CdNaP [#129]; rSCAN; electron effective mass: 0.09 m_e
F5Na2Sc [#71], P = 6 GPa; r²SCAN; volume: 12.9 Å³/atom
CdNZr2 [#63]; r²SCAN; lowest optical phonon at the zone centre (negative if imaginary): 61.95 cm⁻¹
InMg2Sr [#216]; PET-OMAD-S (machine-learned potential); formation energy: -0.21 eV/atom